Computed values

Task: estimate the DFT (LDA) result for a 2D sheet of beta-magnesium chloride (4 ML).
Answer: ionization potential (IP) 8.2 eV

Task: estimate the DFT (r2SCAN) result for the (10-10) surface of NiAs-type IrSn (space group P63/mmc) (3.5 Å film).
Answer: density of states within about 0.2 eV of the Fermi energy 1.006 states/eV per atom

Task: estimate the PET-MAD-S 1.6 (machine-learned potential) result for Ga_Zn (site 3 of 3) in LaYPd5Zn5 (space group P3m1, no. 156) (substitution level 1/15).
Answer: ΔE_sub -0.2 eV

Task: estimate the PET-MAD-S 1.6 (machine-learned potential) result for a Zn5SeTe4(100) slab (space group I-4, no. 82) (d_slab = 4.7 Å).
Answer: surface energy σ 0.5 J/m²

Task: estimate the DFT (PBE) result for the (0001) surface of Pd3Zn (space group P63/mmc) (9.0 Å film).
Answer: WF 4.9 eV

Q: What does DFT (PBEsol) give for FePt2Ni5 (space group P4/mmm, no. 123)?
A: The unit-cell edge length a is 5.109 Å and the lattice parameter c is 3.609 Å.

When FeB (Pnma) is measured, the work function is 3.6 eV.
Task: estimate the DFT (PBEsol) result for a β-iron monoboride(001) slab (d_slab = 6.0 Å).
Answer: WF 4.6 eV

Q: What does PBE+D3(BJ) give for Ga_Sn (site 3 of 3) in Sn3PtSe8 (space group P2/m, no. 10) (substitution level 1/6)?
A: The theoretical energy gap between occupied and unoccupied states is 0.000 eV.

Q: What does PET-OMAD-S (machine-learned potential) give for a cinnabar mercury telluride(10-10) slab (space group P3_121, no. 152) (d_slab = 10.4 Å)?
A: The surface energy σ is 0.2 J/m².

Q: What does SevenNet-l3i5 (machine-learned potential) give for a 2D sheet of Al3GaTe2SeS?
A: The E_form is -0.6 eV atom⁻¹.

Task: estimate the DFT (LDA) result for a (110) slab of SrSi2 (strontium disilicide) (space group I4_1/amd, no. 141) (d_slab = 6.1 Å).
Answer: ⟨d_NN⟩ 2.576 Å, film thickness measured between the outermost atomic centers 4.690 Å and shortest interatomic contact 2.291 Å

In experiments on the (110) surface of GaSb (F-43m), the electron affinity is 4.06 eV (single crystal, (110) face, photoelectric threshold minus gap).
Q: What does DFT (PBE) give for a zinc-blende gallium antimonide(110) slab (d_slab = 10.8 Å)?
A: The CBM depth below vacuum is 3.8 eV.

Q: What does DFT (r2SCAN) give for a VNiSi(110) slab (space group F-43m, no. 216) (d_slab = 3.9 Å)?
A: The WF is 4.5 eV.

Task: estimate the PBE+D3 result for a 2D sheet of Bi3SbSe3Te3 (space group Pm, no. 6) (1 ML).
Answer: theoretical direct band gap 1.185 eV

Task: estimate the HSE06@PBE result for the (11-20) surface of YAlO3 (space group R-3c) (10.6 Å film).
Answer: ionization potential (IP) 7.7 eV

Q: What does HSE03 give for Mg3CdO4 (space group P-43m, no. 215) (remark: doubtful: it includes the strain energy of another functional's geometry)?
A: The ΔH_mix relative to CdO (F-43m) and MgO (F-43m) is 9.499 meV atom⁻¹.